Computed values

Formula; Symmetry; Case; Functional; Result
Zr3C; P-3m1; -; r2SCAN meta-GGA; net magnetic moment μ 0.0 Bohr magnetons per atom
Sc-Ru-Sn compound ScRuSn₂; Cmcm; -; r2SCAN meta-GGA; volume 24 Å3/atom
SnWO₅ (tin tungsten oxide); P2₁/c; -; r²SCAN+rVV10; "calculated density 7.58 g/cm^3; energy relative to the most stable decomposition products 62 meV per atom; atomization energy per atom 5.84 eV atom⁻¹"
N5 P3; P2₁/c; -; GGA-PBEsol; calculated direct gap E_g^dir 3.03 eV
Be4 P2 S1; I-4m2; (105) surface; r²SCAN+rVV10; specific surface energy 1.0 J m-2
Sr₃Y₂Se₈ (strontium yttrium selenide); P2₁/m; -; the learned potential PET-MAD, at its own relaxed structure and not DFT's; "mean atomic volume of the MLFF-optimized structure 29.77 Å3/atom; E_f (MLIP energies, MLIP-relaxed geometries) -1.809 eV atom⁻¹; energy relative to competing phases from a machine-learning potential at its own optimized geometries 161 meV per atom"
Rb3Fe2GaO6; P21; -; HSE06 hybrid DFT; "maximum local magnetic moment 3.75 Bohr magnetons; magnetization 0.00 T; energy by which FM order is favored over the best competing order -287 meV per magnetic atom"
Ca-Ni-Pd compound CaNiPd₂; P4/mmm; double counting: fixed, bands: pbesol, kelvin: 600; PBEsol+DMFT at 600 K with a fixed double counting, paramagnetic; "DMFT gap in the paramagnetic phase 0.0 eV; m*/m_band (DMFT) 2.56; Sommerfeld coefficient γ per formula unit from DMFT 32.2 mJ/(mol K²); largest long-time local moment (z component, paramagnetic DMFT) 0.59 Bohr magnetons; largest equal-time local moment ⟨m_z²⟩^(1/2) from dynamical mean-field theory (DMFT) 0.99 Bohr magnetons"